compound & symmetry & theory & remark & result \\
\hline
orthorhombic CsIn3O5 & Pnma & r2SCAN & - & mean atomic volume 16 Å^3/atom \\
rhombohedral Ru4Sc3Ti & R-3m & r2SCAN & - & Drude plasma energy ħΩ_p 6.31 eV; r.m.s. Fermi speed 6.16 ×10⁵ m/s; product of electrical resistivity ρ and carrier mean free path λ 8.28 ×10⁻¹⁶ Ω m²; lowest free-carrier plasma energy 6.28 eV; ħω_p (max) 6.35 eV; electrical resistivity times electron mean free path (ρ·λ) for transport along the best axis 8.21 ×10⁻¹⁶ Ω m² \\
HfTi2Zn3 & P-3m1 & r2SCAN & - & stiffness coefficient c11 230 GPa; stiffness coefficient c12 82.9 GPa; stiffness coefficient c13 59.9 GPa; stiffness coefficient c33 254 GPa; stiffness coefficient c44 47.5 GPa; stiffness coefficient c14 36.0 GPa \\
tetragonal Au2EuGe2 & I4/mmm & r2SCAN & metallic, and in good metals electrons carry most of the heat & Wiedemann–Franz estimate of the electron thermal conductivity in PBEsol at 300 K 29 W/mK; bulk-to-shear modulus ratio 3.18; longitudinal elastic wave velocity (vl) 3.28 km s⁻¹; vt 1.54 km s⁻¹; mean sound speed 1.74 km s⁻¹; Debye temperature θD 188 K; amorphous limit of the lattice thermal conductivity 0.47 W/mK \\
tetragonal F4O2RbRe & P-42_1m & r2SCAN+rVV10 & - & per-atom electron population of the occupied F(2p) states 5.6; VBM-referenced center of mass of the occupied F 2p partial DOS -2.33 eV \\
Sr5Zn2Al & I4/mcm & r2SCAN & - & worst-axis ρ0λ 85.8 ×10⁻¹⁶ Ω m²; degree of spin polarization of the current 22 % \\
monoclinic MnMo2S4 & C2/m & r2SCAN & - & electron effective mass along [010] 0.87 m0; electron effective mass me* at 4° from the (001) normal 7.7 m0; electron effective mass along a direction 4° from [100] 12 m0 \\
orthorhombic Ga4IrSc & Cmcm & r2SCAN & - & unscreened Drude plasma frequency ħω_p 4.68 eV; smallest principal Drude plasma energy ħω_p 3.51 eV; ħω of the lowest plasmon 15.10 eV; Q_LSP (−ε′/ε″) at 633 nm 0.05; solar absorptance of an opaque sample 38 %; visible light transmittance of a 10 nm film 18 % \\
BaGeWO6 & P-31c & r2SCAN & - & slope of Eg versus pressure 2.7 meV/GPa; computed slope of Eg versus the natural logarithm of volume -0.25 eV; computed volume deformation potential of the minimum direct band gap -0.25 eV; bulk modulus (K) 94.8 GPa \\
orthorhombic PtSn4Y2 & Amm2 & r2SCAN & - & imaginary dielectric function ε2 (interband only) at 3 eV 15; imaginary dielectric function ε2 (interband only) at 5 eV 8.7 \\
tetragonal IrLaZr & P4/nmm & r2SCAN & - & enthalpy of formation -0.8 eV atom⁻¹ \\
triclinic CsF4Rh & P-1 & r2SCAN shifted to the HSE06 gap & - & lowest photon energy with direct absorption coefficient α_dir ≥ 1 μm⁻¹ 4.29 eV; computed absorption onset energy minus bandgap 0.17 eV; lowest photon energy with direct absorption coefficient α_dir ≥ 10 μm⁻¹ 5.28 eV; direct-transition absorption coefficient α(589 nm) 0.00 per μm; photovoltaic efficiency limit of a 0.5 μm film from direct optical transitions 0.0 % \\